Calculated properties

DFT-PBE gives a neutral As-on-Ga antisite in Ga4As3N (No. 215) (32-atom cell) a maximum host-atom displacement Δr_max of 0.496 Å.

DFT-PBE predicts that a neutral O interstitial in Au (27-atom cell) has a maximum host-atom displacement Δr_max of 0.298 Å.

DFT-r2SCAN predicts that a neutral H interstitial in HfZr2CN2 (No. 156) (24-atom cell) has a maximum host-atom displacement Δr_max of 0.102 Å.

DFT-PBE predicts that a neutral H interstitial in TaNbGa6 (No. 12) (24-atom cell) has a maximum host-atom displacement Δr_max of 0.133 Å.

DFT-PBE gives a neutral Cu interstitial in InAs (No. 44) (under +2.25% of biaxial strain in the (110) plane, 32-atom cell) a maximum host-atom displacement Δr_max of 0.116 Å.

DFT-PBE gives a neutral Li interstitial in CdS (No. 119) (under -0.5% of biaxial strain in the (001) plane, 32-atom cell) a maximum host-atom displacement Δr_max of 0.127 Å.

DFT-PBEsol predicts that a neutral Li interstitial in Sc5InN6 (No. 164) (36-atom cell) has a maximum host-atom displacement Δr_max of 0.255 Å.

DFT-PBEsol gives a neutral missing B atom (site 1 of 6) in B3N2P (No. 8) (36-atom cell) a maximum host-atom displacement Δr_max of 0.268 Å.

DFT-PBEsol gives a neutral O interstitial in Pd (27-atom cell) a maximum host-atom displacement Δr_max of 0.116 Å.

DFT-PBEsol gives a neutral P interstitial in Ga4PAs3 (No. 38) (32-atom cell) a maximum host-atom displacement Δr_max of 0.895 Å.

DFT-PBE gives a neutral H interstitial in monoclinic HfO2 (24-atom cell) a maximum host-atom displacement Δr_max of 0.269 Å.

DFT-PBE gives a neutral H interstitial in LiFeAs (No. 129) (24-atom cell) (remark: doubtful) a maximum host-atom displacement Δr_max of 0.309 Å.

DFT-PBEsol predicts that a neutral C interstitial in MoN (No. 194) (32-atom cell) has a maximum host-atom displacement Δr_max of 0.834 Å.

DFT-PBE gives a neutral H interstitial in Zr3TiN4 (Pmmm) (32-atom cell) a maximum host-atom displacement Δr_max of 0.141 Å.

DFT-PBE predicts that a neutral N interstitial in ScN (I4/mmm) (under -3% of biaxial strain in the (001) plane, 32-atom cell) has a maximum host-atom displacement Δr_max of 0.608 Å.

DFT-PBEsol gives a neutral Li interstitial in SnSi7C8 (No. 6) (32-atom cell) a maximum host-atom displacement Δr_max of 0.082 Å.